At the HSE06 level, ClI4Tl5 (space group No. 79) shows a computed least direct gap of 2.69 eV, a computed band gap with spin-orbit coupling of 2.36 eV and a computed least direct gap with spin-orbit coupling of 2.36 eV.